{"compound": "MoOI3(a) → MoI3(a) + O(a) on the Si-terminated (110) face of Mo3Si", "method": "harmonic transition-state theory on r2SCAN+rVV10//rev-vdW-DF2", "remark": "the same calculation in rev-vdW-DF2 missed its lab check on barriers", "200 °C forward rate constant, log10(k/s⁻¹)": 4.6, "300 °C forward rate constant, log10(k/s⁻¹)": 6.1, "400 °C forward rate constant, log10(k/s⁻¹)": 7.2, "log10(k_rev/s⁻¹) at 300 °C, per site at unit coverages": 5.2}
{"compound": "a-InZnO (In:Zn = 2:1)", "system": "In atom (bonded to 5 O; 2.24 Å from the defect) at an O vacancy holding one H (charge +1; as H on metal; the missing O was bonded to 3 In and 1 Zn; nearest metals Zn at 2.2 Å, In at 2.2 Å, In at 2.3 Å, In at 2.3 Å and Zn at 3.4 Å)", "method": "HSE06 on r2SCAN geometries", "remark": "such values missed their lab check, which had only other elements; a learned potential made the glass", "¹¹⁵In nuclear quadrupole coupling constant (C_Q) [MHz]": -160}
{"compound": "amorphous Ga-Zn oxide (Ga:Zn = 1:2)", "system": "Ga atom (bonded to 5 O at 1.81 to 2.15 Å), defect-free, quenched sample 2", "method": "r2SCAN with semicore states", "remark": "such values missed their lab check; a learned potential made the glass; the sign means little, as η is near 1", "C_Q(⁷¹Ga) [MHz]": 30.3}
{"compound": "β-Si3N4", "space_group": "P63/m", "system": "C-P pair (C(Si)–P(Si)), charge +1, Cs symmetry, local vibrational mode: the 2nd highest of 5", "method": "PBEsol at r2SCAN's lattice", "vibrational frequency in the harmonic approximation [cm-1]": 1214}